DFT results

We ran r2SCAN+rVV10 on a single Ru adatom on Mo(110) with Ir in a quarter of its top layer (remark: the added element's arrangement is assumed) and found that its shortest distance to an Mo atom at the most stable adsorption site is 2.33 Å, its vertical distance above the outermost atom of the clean surface, at the minimum-energy site is 1.74 Å, its Bader charge at the lowest-energy site is -0.42 e and its magnitude of the adatom's Hirshfeld magnetic moment (spin only) at the lowest-energy site is 0.00 Bohr magnetons. When the reaction Ir(EtCp)(chd)* → Ir(cyclo[C(CHCH3)CHCHCHCH])(chd)* + H* on Ir(111) precovered with 1.2 (EtCp) per nm² (1.61 nm² cell, chd: 1,3-cyclohexadiene) is calculated with RPBE//rev-vdW-DF2, the coverage-induced shift of the transition-state energy from its clean-surface value, both relative to the gas phase is 0.54 eV.